Q: What does DFT-PBEsol give for cubic InAgRb2Br6 in Fm-3m (-1.2% isotropic strain within the (001) plane)?
A: The cell volume per atom is 31.5 Å^3/atom.

Q: What does DFT (LDA) give for trigonal TiSi3C4 in P3m1?
A: The elastic stiffness constant C13 is 100.3 GPa, the elastic stiffness constant C33 is 416.5 GPa, the elastic stiffness constant C44 is 52.51 GPa, the polycrystalline Poisson's ratio ν (Hill average) is 0.293, the longitudinal acoustic velocity (polycrystalline average) is 9.998 km/s and the transverse acoustic velocity vT in polycrystalline form is 5.409 km/s.